First-principles data

According to PBE0-D3(BJ)//ωB97X-D3(BJ), the product complex for the gas-phase ligand-exchange reaction WOCl4 + Al(CH3)3 → WO(CH3)Cl3 + Al(CH3)2Cl (spin singlet) (remark: not checked against measurements) has an enthalpy at 298 K with respect to the infinitely separated reactants of -139.7 kJ mol⁻¹.

According to HSE06 on r²SCAN geometries, an O atom (bonded to 2 In and 1 Ga at 2.04 to 2.16 Å) in amorphous oxide of In and Ga in the atomic ratio 2:1 (pristine, quenched model 1) (remark: such values missed their lab check; a learned potential made the glass) has a ¹⁷O QCC (C_Q) of 4.04 MHz.